Simulation summary

| formula | symmetry | system | functional | remark | IP [eV] |
|---|---|---|---|---|---|
| CuTa2O6 | P-1 | (001) surface, 17.8 Å film | HSE06 | not the ground state | 6.50 |
| monoclinic Cs2Pb2STe2 | C2/m | (010) surface plane, 7.9 Å thin film | r2SCAN | - | 4.17 |
| NaO | Immm | (010) surface, 19.4 Å film | HSE06 | - | 4.75 |
| monoclinic Sr5SnSe6 | C2/m | (010) surface plane, 19.6 Å thin film | LDA | - | 3.43 |
| W2Mo3Se10 | Cm | sheet, 2 layers | r²SCAN+rVV10 | doubtful | 5.25 |
| orthorhombic ScAgSe2 | P212121 | (100) surface plane, 4.0 Å thin film | HSE06 | - | 6.33 |
| trigonal ordered In0.5Al1.5NAs | P3m1 | (11-20) surface plane, 5.5 Å thin film | PBEsol | - | 5.12 |
| GaAl4N2P3 | I-4m2 | (100) surface, 7.2 Å film | PBEsol | - | 4.69 |
| trigonal MgHgBeS3 | P3m1 | (11-20) surface plane, 5.8 Å thin film | r2SCAN | - | 6.05 |
| ordered W0.5Mo0.5STe | - | neutral tungsten vacancy in a sheet, periodic cell with 36 atoms | HSE12s | doubtful | 4.68 |
| tetragonal K2NaSbO4 | I-4 | (100) surface plane, 12.2 Å thin film | LDA | - | 6.00 |
| Hf2ZrS4Se2 | - | nanosheet | r²SCAN+rVV10 | - | 6.46 |